| crystal | symmetry | theory | remark | E_f [eV per atom] |
|---|---|---|---|---|
| GdCo2Ni3 | Cmmm | GGA-PBEsol | not the ground state | -0.21 |